DFT results

PBE predicts that CaNi2P2 (space group I4/mmm) has a density of states within about 0.2 eV of the Fermi level of 0.428 states/eV per atom.

PBE predicts that YCd2 (space group P6/mmm) has a density of states within about 0.2 eV of the Fermi level of 0.727 states/eV per atom and a mean Fermi velocity of 5.298 10⁵ m/s.

LDA predicts that NiCuAl2(110) (space group P4/mmm) (8.2 Å thick film) has a density of states within about 0.2 eV of the Fermi level of 0.422 states/eV per atom.

PBEsol predicts that the (10-10) surface of WTiN2 (space group P-3m1) (9.8 Å film) has a density of states within about 0.2 eV of the Fermi level of 0.360 states/eV per atom.

PBEsol gives the (11-20) surface of Ta2CS (space group R-3m) (11.3 Å film) a density of states within about 0.2 eV of the Fermi level of 0.503 states/eV per atom.

PBE predicts that MoReNi4(100) (space group C2/m) (15.3 Å thick film) has a density of states within about 0.2 eV of the Fermi level of 0.909 states/eV per atom.

PBE predicts that GaBAs2(11-20) (space group P3m1) (5.6 Å thick film) has a density of states within about 0.2 eV of the Fermi level of 0.190 states/eV per atom.

PBE predicts that IrMoO5 (space group Amm2) has a density of states within about 0.2 eV of the Fermi level of 0.285 states/eV per atom.

r2SCAN predicts that YCu2(100) (space group Imma) (8.5 Å thick film) has a density of states within about 0.2 eV of the Fermi level of 0.587 states/eV per atom.

LDA predicts that Ni2GaAs (space group Pmn21) has a density of states within about 0.2 eV of the Fermi level of 0.354 states/eV per atom.

optB88-vdW predicts that the (110) surface of MgZrRuIn (space group P4mm) (9.3 Å film) has a density of states within about 0.2 eV of the Fermi level of 0.724 states/eV per atom.

PBE predicts that FeCoNi(11-20) (space group P3m1) (4.0 Å thick film) has a density of states within about 0.2 eV of the Fermi level of 1.021 states/eV per atom, a spin polarisation near the Fermi level of -70.03 % and a largest spin moment on one atom of 2.843 μB.

r2SCAN+D4 gives Se(110) (space group Pbam) (7.2 Å thick film) (remark: doubtful) a density of states within about 0.2 eV of the Fermi level of 0.414 states/eV per atom.

LDA predicts that Ti2SiGe(100) (space group C2/m) (6.5 Å thick film) has a density of states within about 0.2 eV of the Fermi level of 0.732 states/eV per atom.

PW91 gives Zr3Ti2C5(010) (space group C2/m) (9.2 Å thick film) a density of states within about 0.2 eV of the Fermi level of 0.176 states/eV per atom.

r2SCAN predicts that AgAlTe2 (space group R-3m) has a density of states within about 0.2 eV of the Fermi level of 0.265 states/eV per atom and a mean Fermi velocity of 4.814 10⁵ m/s.